The reaction GeCl2(g) → GeCl2* (addition to dangling bonds; the Ge atom bridges the two sites) at two bonded surface atoms (bare Si and bare Si) on Si(110) with H termination away from the reaction site (1.25 nm² cell) was studied in r2SCAN+rVV10 (remark: not checked against measurements; one of the step's bonds has already formed), where its precursor-state adsorption energy before reaction (negative = bound) equals -0.99 eV.
Within RPBE//r2SCAN+rVV10, the etch step (*O)2(*S)SiF + H2O(g) → (*O)2SiF(OH) + *SH (H2O breaking the Si-S back bond; S in place of one of the site's O neighbours) on α-cristobalite SiO₂(101) at a single-silanol coverage of 4.9 groups/nm² (1.63 nm² cell) (remark: not checked against measurements) is found to have an adsorption energy of the pre-reaction complex (negative if exothermic) of -0.30 eV, an energy change on forming the product from the separated reactants of 1.07 eV and an E(product) − E(separated reactants) at the best site found of 0.94 eV.